{"compound": "β-ZrF4(100) slab with one ZrF4 unit added", "system": "added Zr atom (originally bonded to 6 F) carrying 2 NH2 (the surface has 2 F fewer), 1.54 nm² supercell", "method": "r2SCAN+rVV10", "remark": "a state may be metastable", "net Bader charge on the Zr atom [e]": 2.74, "Σq_Bader over the ligands [e]": -1.05, "outward atomic displacement of Zr [Å]": 0.20, "shortest zirconium–surface bond length [Å]": 2.13, "number of remaining Zr–surface bonds": 3}
{"compound": "m-ZrO2(-111) fluorinated to 18.0 F per nm²", "system": "top Zr atom (originally bonded to 6 F; already out on the surface, 6.4 Å from its lattice site) carrying 2 PEt3, reconstructed surface, 1.33 nm² cell", "method": "r2SCAN+rVV10", "remark": "crowded by its periodic images; the surface has many rebuilt forms, and lower ones may exist; the surface is metastable, as it has a lower form", "net Bader charge on the Zr atom [e]": 2.66, "Σq_Bader over the ligands [e]": 0.48, "outward atomic displacement of Zr [Å]": -0.08, "shortest zirconium–surface bond length [Å]": 2.15, "number of remaining Zr–surface bonds": 3}